Computed values

r2SCAN+rVV10 gives SiH4 on Mo(110) with one threefold-hollow O per two surface Mo atoms in a (2×1) arrangement (molecular adsorbate, areal density 0.89 nm⁻²) (remark: at best metastable, as a reacted form is lower in r2SCAN+rVV10) a shortest bond from adsorbate H to surface Mo of 1.98 Å and a largest change in Si-H bond length on adsorption of 0.069 Å.